Simulation summary

## monoclinic HfO2 (P21/c), Si on Hf's site next to interstitial H, net spin 1 μB at charge 0 and 0 μB at charge -1
DD-r2SCAN results
remark: one charge is never the lowest (negative U)
ΔQ (0/-1): 2.74 amu^½ Å
maximum atomic displacement between charge states 0 and -1: 1.02 Å

## (101)-oriented alpha-cristobalite SiO2 with 4.9 Q3 Si-OH surface sites per nm², band of the O-H stretch of OH bonded to Hf (the highest in wavenumber of 3 such; one mode per cell) at the reacting site before the step Hf-O-H* + Ti(OMe)4 → Hf-O-Ti(OMe)3* + MeOH (earlier: HfCl4 binds at O-H and loses Cl as HCl, then H2O replaces the grafted group's Cl with OH, releasing HCl (three times)), slab model with a cell area of 1.6 nm²
r2SCAN+rVV10 results
remark: such values missed their lab check in r2SCAN+rVV10
harmonic frequency: 3928 cm^-1
anharmonic frequency (Morse estimate): 3743 cm^-1
harmonic frequency of the deuterated isotopologue (D replacing H): 2864 cm^-1